Computed values

Crystal & Symmetry & Case & Method & Result \\
\hline
monoclinic titanium tungsten nickel silicide (TiW$_2$NiSi$_4$) & Pm & uniaxially strained by +2.4% along [010] & DFT (r2SCAN) & lattice parameter a 4.773 Å; cell parameter along the b axis 4.111 Å; unit cell dimension c 5.687 Å; mass density 8.885 g/cc; mean nearest-neighbor separation 2.400 Å; shortest bond length from Ti to its first coordination sphere 2.533 Å \\
trigonal CsKSF$_6$ & P312 & - & hybrid DFT (HSE06) & heat of formation -2.07 eV/atom \\
orthorhombic iridium platinum nickel silicide (Ir$_2$PtNiSi$_4$) & Amm2 & at the lattice parameters of Co$_2$PtNiSi$_4$ & DFT (r2SCAN) & density of states within about 0.2 eV of the Fermi energy 0.295 states/eV per atom \\
trigonal SrMg$_2$As$_2$O$_8$ & P$\bar{3}$ & - & hybrid DFT (HSE06) & atomic volume 15.7 Å³ per atom \\